GaW2Ta [P4/mmm, tetragonal], keeping the TaV2Ga lattice / r2SCAN+rVV10 / calculated band gap: 0.00 eV
ferroelectric orthorhombic zirconium dioxide, -1% biaxial strain parallel to (010) / r2SCAN / calculated band gap: 4.42 eV; vs measured: unstrained ZrO2 (phase not stated): band gap 5.8 eV (indirect)